Relaxed structures from a DFT study of interstitial H near the interface of amorphous HfO2 on amorphous In2O3

They can include metastable forms and reference structures, such as a clean host or a free molecule. Learned potentials proposed many of the starting structures, and made any amorphous part.

A periodic cell (HHf80In104O316, charge +1), relaxed in HSE06:
501
Lattice="11 11 0 -11 11 0 0 0 26.2338" pbc="T T T"
O -0.121 9.501 0.034
O -0.138 20.504 0.008
Hf 7.715 8.132 0.221
Hf 5.528 5.527 0.3
O -1.479 7.181 0.318
Hf -3.28 8.12 0.252
O -5.224 9.466 0.304
O 5.792 9.482 0.284
O -1.486 18.182 0.298
O -0.02 4.541 0.405
Hf -5.424 5.514 0.352
O -0.034 15.551 0.388
O 3.834 6.476 0.519
In 1.785 16.663 0.526
O 3.87 17.449 0.528
In 1.77 5.679 0.606
In 9.813 11.236 0.639
O -9.974 11.86 0.573
O 1.035 11.857 0.585
In -1.175 11.234 0.664
O 7.718 11.865 0.744
O -3.277 11.864 0.76
O 2.697 3.672 0.999
O 2.69 14.676 0.992
O -8.299 9.707 1.104
O 2.758 9.716 1.118
In -6.797 8.32 1.336
In 0.74 2.898 1.417
In 4.245 8.313 1.383
In -5.286 11.362 1.41
In 5.706 11.364 1.391
In 0.733 13.909 1.418
O -4.478 7.118 1.624
O 6.451 7.172 1.589
O -7.235 12.287 1.61
O 3.768 12.305 1.609
O -2.361 9.356 1.7
O 8.638 9.36 1.668
O -1.119 1.964 1.923
In -0.273 8.329 1.912
O -1.115 12.982 1.938
In -0.268 19.328 1.875
In -3.086 13.862 2.022
In 7.927 13.871 2.042
O 1.477 18.181 2.044
O 1.513 7.244 2.083
O 5.59 15.617 2.126
O -5.467 15.651 2.086
In -8.914 11.174 2.45
In 2.094 11.172 2.458
O 6.108 13.025 2.635
O -4.913 13.057 2.633
In -6.82 14.097 2.689
In 4.206 14.097 2.687
O 0.993 4.762 2.898
O 0.933 15.704 2.888
O -2.708 4.73 2.99
O 0.222 10.15 3.07
O -2.816 15.698 3.143
O 0.211 21.147 3.063
O 1.331 1.968 3.297
O -6.811 7.628 3.329
In 7.469 9.292 3.325
O 5.605 10.232 3.253
O -5.351 10.254 3.269
O 1.318 12.954 3.308
In -4.41 5.933 3.432
O 4.259 7.535 3.384
In -3.513 9.263 3.375
In -4.647 17.041 3.421
In -0.846 5.345 3.63
In -0.875 16.365 3.579
In 2.372 17.473 3.744
O -0.975 18.449 3.701
In 2.345 6.463 3.793
O -0.944 7.446 3.751
In -0.739 1.49 3.953
In -0.741 12.514 3.987
O -2.777 13.028 4.088
O 8.231 13.064 4.125
O 3.479 15.552 4.13
O 3.471 4.544 4.163
O 7.158 7.641 4.413
O -3.805 7.601 4.456
O -8.35 10.604 4.517
O 2.668 10.597 4.521
In -4.681 11.998 4.587
In 6.321 12.009 4.584
In 1.588 14.617 4.618
In 1.562 3.63 4.657
O -6.661 13.059 4.652
O 4.344 13.067 4.652
O -0.572 3.454 4.801
In -6.793 9.103 4.821
In 4.212 9.089 4.843
O 7.872 10.494 4.949
O -0.598 14.485 4.882
In 0.785 9.615 5.035
O -3.115 10.485 4.987
In 0.771 20.609 5.03
O 2.223 19.071 5.243
O 2.235 8.066 5.267
In -2.88 14.763 5.277
O -4.591 5.046 5.409
O -4.683 16.115 5.379
O 1.299 16.61 5.515
In -2.71 3.611 5.561
O 1.264 5.61 5.57
In -2.036 7.546 5.631
In -2.091 18.561 5.567
O -0.319 0.487 5.698
O -1.783 5.515 5.682
O -0.293 11.496 5.71
O -1.802 16.547 5.668
In -6.252 14.77 5.818
In 4.784 14.774 5.806
O -5.919 10.736 6.136
In -7.796 11.911 6.129
In 3.193 11.924 6.141
O 5.067 10.744 6.168
O 6.675 13.425 6.243
O -4.324 13.496 6.209
O 1.822 2.561 6.42
O 1.816 13.582 6.403
O -0.689 19.906 6.433
O -0.639 8.918 6.457
O -6.377 7.969 6.607
O 4.608 7.979 6.636
In -1.994 10.575 6.689
In 8.965 10.57 6.67
In -0.211 15.851 6.837
In 2.616 17.755 6.915
In -0.252 4.986 7.024
In 2.587 6.76 6.981
In -4.983 6.391 7.139
O 7.577 7.876 7.144
O 4.143 5.255 7.224
In 5.969 6.389 7.179
O -3.409 7.911 7.164
O 4.158 16.273 7.187
O -1.369 3.151 7.447
In 0.312 1.634 7.525
O -6.79 13.382 7.467
O 4.199 13.417 7.464
O -9.143 10.932 7.6
O 1.905 10.959 7.642
In 0.354 12.613 7.572
O -1.148 14.165 7.694
In -5.272 9.396 7.822
In 5.665 9.419 7.866
In 5.988 12.431 7.903
In -4.96 12.467 7.891
O 1.554 5.035 8.138
O -3.59 10.836 8.09
O 7.388 10.795 8.085
O 1.518 16.04 8.111
O -0.932 6.463 8.344
O -0.851 11.113 8.407
O 10.098 11.148 8.394
O 1.516 18.714 8.379
O -1.18 17.034 8.457
In 0.405 20.421 8.547
In 2.959 3.64 8.557
O -3.726 5.207 8.592
O 1.667 7.71 8.556
In 0.398 9.313 8.607
In 2.962 14.678 8.554
O -3.816 16.19 8.637
O -6.308 10.954 8.956
O 4.704 11.027 9.024
In -2.729 7.23 9.077
O -5.031 7.757 9.103
O 5.941 7.755 9.091
In -2.81 18.273 9.063
O 1.516 2.173 9.358
In -2.282 3.529 9.369
O 1.531 13.213 9.38
In -1.987 15.062 9.392
In -8.328 11.37 9.578
In 2.682 11.401 9.636
O 6.602 13.43 9.622
In 0.62 17.205 9.559
O -1.381 19.835 9.643
In 0.698 6.072 9.725
O -1.427 8.915 9.701
O -4.518 13.301 9.729
O -0.518 4.351 9.995
In 8.613 10.825 10.021
In -2.319 10.894 10.006
O 4.065 15.356 10.112
O 4.042 4.206 10.179
In -4.948 15.369 10.204
In 6.06 15.52 10.17
O -9.563 9.933 10.379
O 1.406 9.995 10.434
O -0.327 15.587 10.525
O -1.693 1.824 10.617
O -1.587 12.9 10.659
In -5.462 11.751 10.813
O -4.278 10.079 10.934
O 6.636 10.06 10.854
In 5.556 11.897 10.903
In 0.378 2.893 11.117
In 5.644 8.007 11.144
O -7.41 7.424 11.249
O -3.06 7.35 11.175
In -5.313 8.015 11.156
In 0.445 13.774 11.153
O -3.066 18.376 11.156
O -3.154 4.283 11.307
O 3.573 7.432 11.262
O -7.391 12.047 11.346
O -3.093 15.313 11.282
O 0.47 7.188 11.436
O 3.591 12.251 11.354
O 0.59 18.1 11.409
O 1.675 4.786 11.542
O -5.218 5.934 11.715
O 5.755 5.881 11.687
In -1.291 8.298 11.802
In -1.232 19.256 11.763
In 3.669 5.418 11.949
In 2.003 8.612 11.863
O 1.94 15.314 11.93
In 2.036 19.613 11.866
O 9.038 10.246 12.045
In 3.733 16.428 11.989
O -1.96 10.329 12.074
In 8.311 13.607 12.438
In -2.549 13.663 12.42
O -4.302 12.245 12.531
O 6.773 12.21 12.492
In -3.304 5.899 12.726
In -3.337 16.953 12.694
O 1.062 1.715 12.757
O 0.946 12.52 12.817
In 0.263 16.432 12.799
O -0.768 3.702 12.874
In 0.245 5.528 12.968
In -7.921 13.189 13.011
O -0.718 14.639 13.013
In 7.137 10.251 13.136
In 2.99 13.43 13.065
O -6.552 14.673 13.096
O 4.584 14.714 13.128
O 5.83 8.64 13.157
O -5.171 8.66 13.177
In -3.765 10.173 13.246
H -4.688 12.797 13.231
O 0.2 9.059 13.292
O -1.456 17.768 13.324
O 0.227 20 13.257
O -1.476 6.804 13.383
In -0.52 10.983 13.396
O -7.858 9.081 13.546
O 3.119 9.117 13.53
In 10.216 10.766 13.678
O -1.771 12.531 14.035
O 9.3 12.58 14.014
O -3.9 14.287 14.104
O 4.021 6.083 14.166
O 7.262 14.459 14.204
O 3.998 17.092 14.172
O 1.543 4.055 14.274
O 1.652 14.8 14.44
Hf 0.164 2.655 14.552
O -4.235 5.996 14.574
O 8.813 9.326 14.617
O -7.301 11.988 14.584
O 3.65 12.086 14.589
O -4.18 16.88 14.57
O 0.812 17.353 14.645
O 0.82 6.516 14.735
Hf -6.479 8.086 14.732
Hf 4.502 8.129 14.714
O -2.242 9.296 14.672
Hf 0.125 13.619 14.69
In -8.747 10.421 14.804
In 2.276 10.498 14.804
Hf -5.603 15.303 14.799
Hf 5.464 15.307 14.82
Hf -0.521 8.048 15.131
O -4.124 11.317 15.111
O 6.92 11.318 15.119
O -10.465 11.532 15.126
Hf -0.515 18.898 15.098
O 0.5 11.538 15.209
Hf 2.443 5.527 15.521
Hf 2.46 16.476 15.524
Hf -3.056 13.178 15.649
Hf 7.974 13.188 15.629
O -1.287 3.588 15.675
O 1.222 8.902 15.721
O -1.381 14.585 15.687
O 1.196 19.796 15.688
O -4.809 8.406 15.823
O 6.226 8.371 15.754
O 3.604 3.866 15.917
O 3.903 9.781 16.029
O 3.67 14.882 15.983
O -7.153 9.749 16.085
Hf -6.077 11.601 16.213
Hf 4.936 11.65 16.167
O -1.762 17.472 16.248
O -1.751 6.517 16.264
O 3.35 7.228 16.312
O -5.096 13.585 16.279
O 5.94 13.587 16.269
O 3.341 18.19 16.331
Hf -3.822 6.823 16.448
Hf -3.836 17.791 16.431
Hf -2.918 10.04 16.488
Hf 8.075 10.024 16.47
O 0.948 2.441 16.567
O -1.879 11.798 16.609
O 9.177 11.761 16.564
O -5.25 5.355 16.72
O 0.844 13.446 16.707
O -5.291 16.341 16.688
O -0.958 9.342 16.913
O -0.999 20.22 16.856
Hf -1.588 4.723 17.281
Hf -1.619 15.698 17.322
Hf 0.121 0.805 17.4
O 1.77 5.071 17.372
Hf 2.265 8.541 17.387
O 6.255 10.694 17.448
Hf 0.083 11.739 17.444
O 1.753 16.05 17.37
Hf 2.263 19.526 17.373
O -2.944 3.217 17.484
O -4.73 10.709 17.475
O -2.978 14.2 17.522
Hf 2.581 3.139 17.64
O -7.344 12.157 17.628
O 3.655 12.158 17.609
Hf 2.59 14.116 17.653
O 7.786 8.336 17.752
O -3.17 8.36 17.765
O -9.507 10.412 17.869
O 1.519 10.405 17.925
Hf -4.767 14.976 18.006
Hf 6.261 14.976 18.014
O 0.676 7.488 18.127
O 0.672 18.471 18.127
O -3.355 16.598 18.243
O -3.325 5.602 18.26
O -6.598 14.422 18.563
O 4.426 14.406 18.58
O -0.367 4.445 18.775
Hf -1.071 8.607 18.838
O 8.492 10.344 18.796
O -2.505 10.352 18.842
O -0.383 15.442 18.802
Hf -1.088 19.59 18.799
O 1.504 1.684 18.939
O -0.91 1.55 19.034
O 1.518 12.655 18.997
Hf -4.419 9.666 19.13
Hf 6.569 9.665 19.108
O -0.914 12.542 19.066
O -7.829 9.05 19.183
O 3.206 9.041 19.19
Hf 1.217 5.824 19.367
O -5.156 7.838 19.388
O 5.838 7.839 19.413
Hf -8.077 11.149 19.374
Hf 2.938 11.149 19.387
Hf 1.219 16.814 19.359
O 2.139 3.892 19.635
O 3.146 6.278 19.582
O 2.148 14.887 19.632
O 3.146 17.282 19.575
O -1.956 7.198 19.929
O -6.029 10.71 19.914
O 4.987 10.731 19.909
O -1.956 18.174 19.901
Hf 0.245 2.925 20.134
Hf 0.255 13.91 20.143
O -4.869 15.452 20.085
O 6.148 15.455 20.094
Hf -3.851 6.389 20.228
Hf -3.861 17.387 20.227
O -0.5 20.877 20.235
O -0.49 9.888 20.27
Hf 8.959 11.566 20.42
Hf -6.976 7.68 20.506
Hf 4.023 7.671 20.526
Hf -2.046 11.572 20.454
Hf -6.903 14.648 20.53
Hf 4.106 14.646 20.538
O 0.491 7.413 20.64
O -3.78 12.776 20.629
O 7.225 12.78 20.614
O 0.49 18.4 20.638
O -7.328 12.681 20.791
O 3.677 12.684 20.813
O 7.207 10.222 21.045
O -3.81 10.221 21.072
O 0.288 4.893 21.177
O -9.075 10.737 21.21
O 1.948 10.717 21.231
O 0.297 15.885 21.186
O -1.393 2.443 21.343
O -2.564 5.12 21.305
O -2.572 16.11 21.295
O -1.39 13.442 21.366
O 5.469 6.632 21.522
O -5.528 6.651 21.504
Hf -5.366 11.753 21.542
Hf 5.647 11.758 21.543
Hf 0.837 20.078 21.72
Hf 0.853 9.072 21.752
Hf 7.445 14.479 21.843
Hf -1.092 17.506 21.834
Hf -1.091 6.514 21.854
Hf -3.553 14.472 21.853
O 1.106 2.451 21.989
O 3.207 4.698 21.981
O -3.199 7.562 22.034
O 1.111 13.447 22.002
O 3.206 15.697 21.989
O -3.203 18.56 22.008
O 2.773 19.066 22.037
O 2.781 8.05 22.065
O -5.622 13.833 22.148
O 5.388 13.834 22.154
O -1.671 11.087 22.4
O 9.34 11.086 22.369
O -0.992 19.489 22.636
O -0.986 8.494 22.658
O -6.736 10.92 22.744
O 4.274 10.918 22.742
Hf -8.512 12.057 22.811
Hf 2.499 12.054 22.816
Hf -2.955 9.53 22.905
Hf 8.045 9.534 22.879
Hf 1.331 4.43 23.008
Hf 1.331 15.425 23.009
O -4.551 4.782 23.201
O 0.687 6.445 23.175
O -4.544 15.768 23.203
O 0.672 17.444 23.181
Hf -0.76 1.752 23.281
Hf -0.751 12.746 23.299
Hf -4.559 6.807 23.383
Hf 6.466 6.794 23.383
O -4.213 11.304 23.538
O 6.794 11.297 23.52
O -2.774 13.761 23.533
O 8.224 13.757 23.516
O -4.855 8.836 23.645
O 6.151 8.823 23.637
Hf -6.565 15.38 23.623
Hf 4.436 15.392 23.635
O -10.164 11.577 23.83
O 0.842 11.567 23.831
O -7.991 13.804 23.817
O 3.01 13.812 23.826
O 1.134 20.019 23.82
O -1.721 6.239 23.938
O 1.142 9.006 23.851
O -1.744 17.238 23.914
O -0.224 3.614 23.994
O 4.563 6.415 24.014
Hf 2.605 7.287 24.034
O -0.222 14.613 23.998
O 4.53 17.435 23.96
Hf 2.596 18.306 24.001
O 2.505 5.202 24.492
Hf 5.023 10.291 24.549
O 2.492 16.215 24.506
Hf -5.982 10.299 24.555
Hf -0.537 7.853 24.712
Hf -0.539 18.848 24.687
O -2.43 8.98 24.815
O 8.569 8.976 24.791
O -7.51 8.919 24.929
O 3.498 8.918 24.931
O -7.85 11.442 24.878
O 3.153 11.441 24.878
O -1.626 12.091 25.041
O 9.366 12.09 25.019
Hf -3.553 12.73 25.109
Hf 7.444 12.742 25.103
In -1.576 4.668 25.299
In -1.591 15.668 25.28
O -4.125 6.568 25.406
O -4.101 17.547 25.408
Hf -9.256 10.132 25.524
Hf 1.763 10.126 25.543
O -6.023 14.879 25.52
O 4.98 14.898 25.532
O 1.244 7.301 25.612
O -5.507 12.116 25.603
O 5.49 12.126 25.584
O 1.249 18.332 25.595
In -7.448 13.248 25.886
In 3.553 13.254 25.884
O -3.13 3.559 26.184
O -3.128 14.557 26.193

A periodic cell (HHf80In104O316, charge -1), relaxed in HSE06:
501
Lattice="11 11 0 -11 11 0 0 0 26.2338" pbc="T T T"
O -0.13 9.484 0.012
O -0.115 20.501 0.03
Hf -3.295 8.126 0.209
Hf 7.722 8.123 0.233
Hf -5.501 5.537 0.277
O -1.494 7.162 0.287
O -5.207 9.481 0.278
O 5.799 9.473 0.282
Hf -5.426 16.508 0.339
O -1.483 18.176 0.307
O -0.02 4.56 0.398
O -0.053 15.522 0.436
In 1.802 5.667 0.514
O 3.88 6.46 0.524
O 3.804 17.479 0.527
In -1.198 11.199 0.634
In 9.838 11.245 0.649
O 1.037 11.818 0.566
O -9.955 11.856 0.587
O -3.288 11.851 0.746
O 7.732 11.869 0.75
In 1.737 16.679 0.66
O 2.697 3.681 0.989
O 2.684 14.659 0.97
O -8.233 9.727 1.117
O 2.743 9.672 1.116
In 0.749 2.916 1.434
In -6.752 8.315 1.392
In 4.277 8.307 1.377
In -5.299 11.365 1.403
In 5.723 11.363 1.393
In 0.743 13.846 1.368
O 6.494 7.15 1.623
O -4.573 7.175 1.581
O -7.236 12.31 1.625
O 3.77 12.278 1.591
O -2.358 9.339 1.658
O 8.641 9.36 1.678
O -1.099 1.982 1.928
In -0.27 8.299 1.878
O -1.118 12.93 1.904
In -0.288 19.355 1.912
In 7.926 13.844 2.007
In -3.069 13.855 2.04
O 1.468 7.145 2.055
O -5.428 15.62 2.116
O 5.536 15.641 2.053
O 1.505 18.297 2.09
In 2.105 11.145 2.45
In -8.899 11.164 2.474
O 6.096 13.05 2.626
O -4.889 13.021 2.652
In -6.783 14.083 2.711
In 4.189 14.081 2.668
O 0.95 4.662 2.91
O -2.726 15.743 2.928
O 1.039 15.818 2.866
O -2.798 4.672 3.13
O 0.22 10.12 3.054
O 0.196 21.178 3.09
O -5.396 10.214 3.222
O 5.645 10.225 3.223
O 1.327 1.941 3.318
In 7.476 9.232 3.341
In -3.544 9.271 3.307
O 1.342 12.955 3.253
In -4.623 6.004 3.402
O -6.759 7.53 3.387
O 4.199 7.583 3.358
In -4.436 16.913 3.434
In -0.855 16.335 3.543
In -0.852 5.33 3.595
In 2.374 6.429 3.747
O -0.978 7.414 3.692
O -1.003 18.433 3.696
In 2.343 17.472 3.787
In -0.734 12.466 3.934
In -0.73 1.469 3.973
O 3.49 4.507 4.146
O 8.237 12.992 4.067
O -2.762 13.065 4.116
O 3.489 15.518 4.135
O -3.842 7.615 4.387
O 7.141 7.592 4.447
O -8.345 10.599 4.531
O 2.647 10.569 4.504
In -4.66 11.974 4.616
In 6.32 11.956 4.571
O 4.34 13.021 4.622
In 1.577 14.614 4.606
In 1.607 3.576 4.658
O -6.616 13.025 4.689
O -0.553 14.464 4.673
O -0.58 3.432 4.904
In -6.814 9.06 4.854
In 4.201 9.061 4.851
O 7.903 10.449 4.949
O -3.097 10.485 4.905
In 0.765 9.589 5.032
In 0.789 20.623 5.057
O 2.215 8.041 5.24
In -2.88 3.722 5.261
O 2.213 19.062 5.274
O -4.681 5.073 5.353
O -4.556 15.996 5.412
O 1.276 5.582 5.5
O -1.801 5.506 5.647
In -2.096 7.527 5.55
In -2.681 14.593 5.555
O -1.744 16.512 5.625
O 1.327 16.591 5.557
In -2.08 18.528 5.586
O -0.284 0.484 5.726
O -0.32 11.47 5.68
In -6.156 14.705 5.847
In 4.751 14.73 5.79
O -5.961 10.625 6.112
O 5.081 10.688 6.099
In 3.209 11.881 6.109
In -7.729 11.88 6.202
O 6.68 13.452 6.181
O -4.262 13.353 6.297
O -0.706 8.884 6.416
O 1.825 13.535 6.367
O -0.669 19.874 6.431
O 1.899 2.55 6.453
O 4.603 7.946 6.648
O -6.442 7.904 6.659
In -2.044 10.549 6.669
In 9.011 10.552 6.67
In -0.231 4.818 6.844
In 2.592 6.725 6.913
In -0.189 16.003 6.944
In 2.614 17.745 6.995
O 4.128 5.235 7.121
O -3.432 7.765 7.111
In -5.036 6.334 7.192
In 5.969 6.341 7.181
O 7.577 7.833 7.155
O 4.147 16.193 7.218
O -1.271 14.186 7.319
O 4.213 13.344 7.431
In 0.335 12.62 7.513
O -6.668 13.388 7.548
In 0.376 1.579 7.582
O -9.079 10.916 7.645
O 1.862 10.897 7.576
O -1.13 3.12 7.707
In -5.388 9.388 7.878
In 5.74 9.354 7.862
In 6.043 12.435 7.877
O -3.654 10.612 8.006
O 7.412 10.801 8.027
O 1.512 5.009 8.081
In -4.817 12.46 8.099
O 1.56 16.01 8.137
O 1.494 7.706 8.366
O 10.155 11.068 8.408
O -0.903 11.161 8.381
O -1.081 17.19 8.444
In 2.975 3.648 8.542
O -1.189 5.995 8.459
In 2.984 14.618 8.532
O 1.545 18.624 8.519
O -3.817 5.135 8.625
In 0.389 9.423 8.562
O -3.871 16.057 8.589
In 0.393 20.294 8.628
O 4.715 10.93 8.922
In -2.823 7.255 9.04
O -6.284 11.033 9.017
O -5.071 7.713 9.091
O 5.971 7.655 9.098
In -2.771 18.229 9.088
In -2.247 14.735 9.173
O 1.593 13.134 9.33
O 1.547 2.176 9.386
In -1.994 3.999 9.409
O -3.249 12.881 9.414
In 0.623 6.171 9.531
O -1.405 8.847 9.619
In 2.719 11.329 9.553
In -8.311 11.364 9.647
O 6.486 13.284 9.691
O -1.435 19.841 9.685
In 0.657 16.965 9.753
O 3.978 4.638 10.005
In 8.666 10.832 10.004
In -2.413 10.935 10.038
O -0.466 15.158 9.988
H -5.481 13.539 10.094
O 4.036 15.182 10.173
In 6.046 15.338 10.195
In -5.018 15.42 10.271
O -9.588 9.942 10.42
O 1.44 9.938 10.388
O -0.302 4.54 10.515
O -1.609 1.855 10.628
O 6.742 9.936 10.717
In 5.632 11.686 10.826
O -4.479 10.016 10.899
In -5.541 11.821 11.037
O -3.066 7.301 11.123
In 0.381 2.672 11.155
In -5.347 8 11.172
In 5.744 7.963 11.182
O -1.108 12.337 11.221
In 0.503 13.823 11.151
O -3.135 15.183 11.218
O -3.056 18.228 11.185
O -3.103 4.248 11.272
O 3.631 7.45 11.311
O 3.674 11.958 11.326
O 3.57 18.419 11.273
O 0.615 7.065 11.374
O 0.443 18.141 11.432
O -7.516 12.114 11.455
O 1.673 15.776 11.529
O -5.25 5.857 11.679
In -1.241 8.215 11.69
O 5.792 5.867 11.78
In -1.326 19.231 11.821
O 1.963 4.2 11.917
In 2.034 8.601 11.882
In 3.667 16.4 11.941
In 1.977 19.573 11.877
In 3.695 5.441 11.989
O -2.096 10.077 12.106
O 9.032 10.251 12.06
In 8.303 13.541 12.415
In -2.576 13.555 12.362
O 6.763 12.12 12.473
O -4.145 12.191 12.461
In 0.26 5.33 12.701
In -3.326 5.875 12.664
O 0.895 1.454 12.837
O 1.202 12.681 12.807
In -3.278 16.75 12.771
O -0.723 14.675 12.868
O -0.767 3.566 12.974
In -0.476 11.122 12.971
In 3.256 13.073 13.01
In 0.256 16.496 13.01
O 0.205 9.103 13.127
In -8.067 13.439 13.075
O -6.439 14.697 13.108
O 4.441 14.695 13.1
O -1.424 6.717 13.242
O -5.168 8.624 13.228
O 5.815 8.733 13.17
In -3.85 10.23 13.222
In 7.219 10.251 13.282
O 0.182 20.012 13.299
In 10.415 10.921 13.443
O -1.493 17.747 13.405
O -7.907 9.106 13.533
O 3.086 9.077 13.602
O -1.687 12.566 14.016
O 9.196 12.498 14.055
O 7.166 14.419 14.138
O -3.709 14.593 14.099
O 3.999 6.08 14.166
O 4.016 17.076 14.173
O 1.506 15.077 14.301
O 1.618 3.772 14.437
O 0.887 6.349 14.446
O -4.157 5.982 14.53
O 3.676 11.94 14.647
O -7.354 12.09 14.579
Hf 0.172 13.624 14.607
O -4.273 17.067 14.581
Hf 0.082 2.591 14.67
Hf -6.524 8.099 14.732
Hf 4.52 8.106 14.721
O 8.779 9.345 14.691
In -8.74 10.512 14.77
Hf 5.423 15.34 14.785
Hf -5.561 15.353 14.781
O 0.823 17.538 14.75
Hf -0.544 7.831 14.887
O -2.249 9.022 14.927
In 2.162 10.401 14.873
O 0.448 11.495 15.005
O -4.05 11.322 15.113
O 0.477 0.522 15.228
O 6.873 11.338 15.188
Hf -0.518 19.046 15.151
Hf 2.429 5.486 15.487
Hf -3.031 13.248 15.53
Hf 2.436 16.506 15.528
Hf 7.915 13.208 15.631
O -1.368 3.595 15.681
O 1.055 8.73 15.709
O -1.273 14.638 15.657
O 1.206 19.927 15.73
O 6.179 8.445 15.836
O -4.944 8.326 15.917
O 3.613 14.867 15.919
O 3.644 3.907 15.97
O -7.16 9.801 16.049
O 3.829 9.734 16.094
O -1.628 6.486 16.216
Hf 4.936 11.593 16.221
Hf -6.078 11.656 16.158
O -5.078 13.621 16.172
O 3.304 7.202 16.295
O 5.899 13.615 16.266
O -1.767 17.544 16.274
O 3.307 18.213 16.325
Hf -3.755 6.88 16.363
Hf -3.845 17.854 16.45
Hf -2.82 10.148 16.536
Hf 8.089 10.076 16.521
O -5.231 5.393 16.632
O 9.116 11.833 16.634
O -1.872 11.956 16.592
O 0.965 13.373 16.551
O 0.837 2.441 16.705
O -5.286 16.389 16.71
O -0.951 20.369 16.943
O -0.833 9.785 17.208
Hf -1.594 4.722 17.301
O 1.707 5.082 17.343
Hf -1.6 15.74 17.268
Hf 0.069 0.739 17.441
Hf 2.231 8.529 17.35
O -4.752 10.705 17.424
Hf 0.062 11.712 17.413
O -2.988 14.277 17.414
O 1.746 16.039 17.372
Hf 2.28 19.571 17.372
O -2.978 3.239 17.507
O 6.261 10.702 17.519
Hf 2.568 3.138 17.628
O -7.361 12.176 17.591
Hf 2.579 14.1 17.622
O -3.033 8.4 17.719
O 1.664 10.469 17.746
O 3.728 12.198 17.675
O 7.83 8.373 17.777
O -9.507 10.405 17.976
Hf -4.767 15.006 17.983
Hf 6.238 15.033 17.962
O 0.687 18.487 18.115
O -3.325 5.661 18.199
O 0.635 7.512 18.171
O -3.353 16.624 18.258
O 4.399 14.51 18.534
O -6.59 14.405 18.566
O -0.394 4.455 18.815
Hf -1.065 8.638 18.848
O -0.388 15.435 18.772
O -2.627 10.437 18.893
O 8.504 10.358 18.853
Hf -1.042 19.608 18.851
O 1.516 1.674 19.003
O 1.496 12.644 18.954
O -0.913 1.55 19.076
Hf 6.595 9.645 19.142
Hf -4.48 9.71 19.107
O -0.915 12.531 19.067
O 3.12 9.016 19.189
O -7.76 9.053 19.186
Hf 2.937 11.136 19.344
Hf 1.218 16.809 19.337
Hf 1.199 5.834 19.363
O -5.131 7.847 19.393
O 5.829 7.821 19.376
Hf -8.08 11.171 19.384
O 2.133 3.907 19.616
O 3.139 6.264 19.589
O 2.132 14.87 19.621
O 3.145 17.266 19.583
O -1.95 7.184 19.936
O 4.96 10.646 19.942
O -6.025 10.806 19.886
O -1.958 18.199 19.924
Hf 0.249 2.924 20.138
Hf 0.247 13.911 20.119
O -4.87 15.464 20.079
O 6.164 15.465 20.06
Hf -3.841 6.399 20.204
Hf -3.858 17.386 20.215
O -0.51 9.906 20.284
O -0.488 20.893 20.29
Hf -6.972 7.662 20.511
Hf 4.015 7.681 20.498
Hf -2.074 11.605 20.458
Hf 8.954 11.578 20.455
Hf -6.911 14.671 20.522
Hf 4.106 14.654 20.498
O -3.792 12.806 20.646
O 7.218 12.771 20.622
O 0.485 18.426 20.617
O 0.495 7.418 20.666
O -7.348 12.711 20.832
O 3.707 12.683 20.753
O -3.876 10.232 21.104
O 7.196 10.223 21.078
O 0.297 4.903 21.193
O -9.049 10.718 21.234
O 1.945 10.735 21.21
O 0.29 15.902 21.162
O -2.572 5.125 21.308
O -2.572 16.127 21.303
O -1.4 2.46 21.363
O -1.396 13.471 21.362
O -5.521 6.639 21.512
O 5.472 6.653 21.506
Hf 5.627 11.754 21.523
Hf -5.376 11.779 21.552
Hf 0.848 9.092 21.74
Hf -1.1 6.524 21.843
Hf 7.449 14.477 21.834
Hf -1.09 17.519 21.837
Hf 0.861 20.067 21.753
Hf -3.559 14.495 21.861
O 1.095 2.456 22.007
O 3.192 4.704 21.991
O -3.203 7.582 22.019
O 2.783 8.064 22.046
O 1.11 13.455 21.983
O 3.211 15.691 21.959
O -3.197 18.57 22.03
O 5.383 13.845 22.129
O 2.792 19.041 22.057
O -5.628 13.861 22.163
O -1.695 11.107 22.402
O 9.332 11.098 22.402
O -0.991 8.508 22.655
O -6.731 10.919 22.747
O 4.271 10.94 22.748
O -0.981 19.494 22.657
Hf -8.506 12.063 22.816
Hf 2.481 12.052 22.805
Hf -2.974 9.542 22.891
Hf 8.05 9.537 22.901
Hf 1.321 4.435 23.014
Hf 1.332 15.435 22.983
O -4.54 4.768 23.197
O 0.666 6.452 23.203
O -4.546 15.787 23.214
O 0.693 17.455 23.154
Hf -0.753 1.761 23.291
Hf -0.76 12.762 23.29
Hf -4.527 6.788 23.373
Hf 6.441 6.813 23.373
O 6.796 11.299 23.542
O -2.78 13.769 23.533
O 8.219 13.754 23.516
O 6.15 8.836 23.643
O -4.218 11.305 23.564
Hf -6.566 15.389 23.626
Hf 4.437 15.375 23.599
O -4.849 8.817 23.669
O 1.148 9.023 23.826
O -10.161 11.57 23.83
O 0.828 11.576 23.812
O -7.998 13.816 23.83
O 3.026 13.791 23.803
O -1.755 6.252 23.917
O -1.714 17.232 23.93
O 1.148 19.999 23.858
O -0.233 3.627 24.005
O 4.534 6.431 23.962
Hf 2.607 7.307 24.002
O -0.211 14.623 24
O 4.571 17.411 24.022
Hf 2.607 18.277 24.037
O 2.49 5.219 24.512
Hf 5.026 10.302 24.548
O 2.513 16.195 24.457
Hf -5.977 10.294 24.562
Hf -0.536 7.856 24.689
Hf -0.533 18.843 24.706
O -2.426 8.993 24.807
O 8.578 8.981 24.81
O -7.508 8.917 24.938
O 3.509 8.915 24.917
O -7.846 11.447 24.878
O 3.143 11.429 24.882
O -1.625 12.112 25.038
O 9.379 12.097 25.032
Hf -3.56 12.738 25.112
Hf 7.453 12.735 25.095
In -1.584 4.698 25.302
In -1.586 15.663 25.297
O -4.102 6.537 25.405
O -4.12 17.563 25.404
Hf -9.232 10.134 25.543
Hf 1.77 10.097 25.548
O -6.025 14.898 25.524
O 4.976 14.88 25.503
O 1.265 7.354 25.603
O -5.522 12.135 25.607
O 5.496 12.124 25.592
O 1.231 18.259 25.607
In 3.561 13.244 25.866
In -7.45 13.257 25.891
O -3.111 3.554 26.183
O -3.145 14.561 26.188
